Computed values

Calculations on substitutional antimony on an niobium site in a-Ni60Nb40 (averaged over sites) with DFT-r2SCAN (remark: a learned potential made the glass) yield a q_Bader(Sb) of -0.33 e, a Bader volume of Sb of 20.4 Å³, a magnetic moment on Sb of 0 μB and a nearest-neighbor distance of Sb of 2.62 Å.

Calculations on adsorbed O2 on clean anatase-TiO2(001) (adsorbed without dissociation, 0.78/nm²) with r2SCAN+rVV10 (remark: the real surface's reconstruction is left out; the surface is metastable, as it has a lower form) yield an E_def,surf of 0.00 eV, an adsorbate contribution to the deformation energy of 0.00 eV, an adsorbate-surface interaction energy E_int at the adsorbed geometry of -0.20 eV, an Ec^nl contribution to E_ads of -0.11 eV, a ZPE change on adsorption of 0.02 eV and an ω_max of the adsorbate (harmonic) of 1610 cm⁻¹.

With PBEsol on HSE06 geometries, we obtain for Pt on Ga's site in zinc-blende GaAs (space group F-43m) (charge +1, spin 1, about Cs symmetry) (remark: the ground state is unsure; sensitive to the k-mesh) a sum of As atomic spin populations of 1.11 electrons, a sum of Ga atomic spin populations of 0.39 electrons and a sum of Pt atomic spin populations of 0.50 electrons.

With HISS + one-dimensional multiphonon theory with HSE06 coupling, we obtain for Si-site Cu in sinoite (Si2N2O) (overall spin moment 1 μB when the defect charge is -2, 0 μB when it is -3) (remark: the repulsion is overstated; depends on where the coupling is taken; such values missed their lab check badly, and real capture can be far faster) a σn(T = 300 K) for direct multiphonon capture of an electron at a defect of charge -2 of 1.1e-21 cm².

With RPBE//rev-vdW-DF2, we obtain for Ti(N(CH3)2)3Cp adsorbed on Si-terminated C54-TiSi2(111) precovered with 3.3 N(CH3)2 per nm² (surface cell area 1.82 nm²) (remark: the same calculation in rev-vdW-DF2 missed its lab check on clean surfaces) a formation energy relative to gas-phase Ti(N(CH3)2)3Cp of 0.44 eV.

Calculations on the encounter complex for gas-phase conversion of HfI4 and In(CH3)3 into Hf(CH3)I3 and In(CH3)2I by ligand exchange (singlet state) with ωB97M-V//ωB97X-D3(BJ) (remark: not checked against measurements) yield an enthalpy change from the free reactants at 298 K of -37.6 kJ/mol.

With DFT-HSE06, we obtain for a single oxygen vacancy near the interface between (100)-oriented orthorhombic HfO2 and the amorphous SiO2 beneath it (0.4 Å from interface 2 on the orthorhombic HfO2 side, site coordinated by 2 Hf) (remark: one site in one model; this method missed its lab check) an a_iso (177Hf, atom with the most spin, q = +1) of 259.7 MHz.

Calculations on the gas-phase abstraction Cu(iPr-amd) + NH2 → Cu(CH3CH(CH3)NC(CH2)NCH(CH3)CH3) + NH3 (iPr-amd: N,N'-diisopropylacetamidinate) with PW6B95-D3(BJ)//ωB97X-D3(BJ) (remark: the same calculation in ωB97M-V missed its lab check on transition metals' reaction enthalpies) yield a ΔrH(298 K) of -46.5 kJ/mol.

With harmonic transition-state theory on r2SCAN+rVV10//rev-vdW-DF2, we obtain for the reaction SiH2CH3* → SiHCH3* + H* on Ni/Si-terminated NiSi(010) (axes b < a < c) (remark: the same calculation in rev-vdW-DF2 missed its lab check on barriers; the path may not begin at the reactant's pose; no saddle, as the path falls straight to the products) a log10 of the backward rate constant in site⁻¹ s⁻¹ at 300 °C and unit coverages of 6.7.

With HSE06 on r2SCAN+rVV10 geometries, we obtain for a freestanding (011)-oriented ZrO2 thin film 8 cation layers thick, cut from the ferroelectric orthorhombic Pca2_1 phase (unpassivated film, in-plane lattice biaxially strained by -1.5%, c is the polar axis) (remark: this method missed its lab check; it may have no barrier to the lower form; only metastable; the k-mesh can miss a band edge) an ionisation energy I from bulk Ev at the surface with positive bound charge of 6.27 eV and an ionisation potential from the bulk valence band maximum at the negatively polarised face of 8.22 eV.

With r2SCAN+rVV10, we obtain for the reaction H2(g) + CH3* → H* + CH4(g) (exchange with a surface group; the molecule's H atom bonds to the surface group's C atom, and the rest of the molecule stays on the surface) at a surface In atom on otherwise bare InSb(110) (with an H-terminated Sb neighbour, 1.80 nm² supercell) a transition-state interatomic distance of the H–C bond made in the reaction of 1.48 Å, a R(H-H) in the transition-state geometry, bond broken of 0.98 Å, a d(In–C) at the TS (bond cleaved) of 2.41 Å and a lower bound on the imaginary vibrational wavenumber of the transition state of 1087 cm⁻¹.

With PBE0-D3(BJ) on r2SCAN+rVV10 geometries, we obtain for the reaction Si-O + HBr → Si-Br + H-O of one molecule with one Si-O bond in amorphous SiOₓ with x = 1.75 (modelled as Si40O70) (at one 1.63 Å bond picked as typical, with the attacked Si bonded to 3 O and 1 Si, and the leaving O to 2 Si at an angle of 147° to the bond) (remark: barely checked against measurements; the glass is a bond-switching model; probably about 0.2 eV too low, to judge by coupled cluster on molecules; the attacked bond doesn't fully break; a higher saddle may lie on the way) an energy of the activated complex relative to the free gas and the bare glass of 1.54 eV and an Ea (from the molecule's lowest state next to the bond) of 0.76 eV.

Calculations on Si-site Cr in zinc blende Si0.5Ge0.5 (space group F-43m, no. 216) (an ordered alloy, charge -1, spin 3/2, about C3v symmetry, nucleus: Cr with 4 Ge at 2.45 to 2.46 Å, part of the defect and with the most spin) with r2SCAN on HSE06 geometries (remark: may be spin-contaminated) yield a spin-up minus spin-down electron count in the atom's Voronoi cell of 3.468 electrons.

With transition-state theory on HSE06-D3(BJ)//r2SCAN+rVV10, we obtain for the reaction CH3* + H* → CH2* + H2(g) (elimination from an adsorbed fragment; the group's H leaves with the other site's H) at two neighbouring top atoms (In-CH3 and In-H) on H-precovered InN(0001), reaction site excepted (θ(H) = 3/4, in-plane cell area 1.30 nm²) (remark: not checked against measurements) a log₁₀ of the first-order rate constant for barrier crossing at 400 °C, in s⁻¹ of -5.1, a log₁₀ of the first-order rate constant for barrier crossing at 550 °C, in s⁻¹ of -2.1 and a log₁₀ of the first-order rate constant for barrier crossing at 700 °C, in s⁻¹ of 0.0.

Calculations on the gas-phase protolysis Ta((CH3)3CN)(N(CH3)2)3 + H2O2 → Ta((CH3)3CN)(N(CH3)2)2(OOH) + HN(CH3)2 with PBE0-D3(BJ)//ωB97X-D3(BJ) (remark: the same calculation in ωB97M-V missed its lab check on transition metals' reaction enthalpies) yield a ΔrH(298 K) of -59.4 kJ/mol.

Calculations on the reaction Zr(tfac)2* + 2 F* → ZrF2(tfac)2(g) (tfac = trifluoroacetylacetonate) at the added Zr atom (originally bonded to 6 F) on β-ZrF4(100) with one added ZrF4 unit (1.54 nm² cell) with ωB97M-V//r2SCAN+rVV10 (remark: not checked against measurements) yield an etch product desorption energy of 2.80 eV.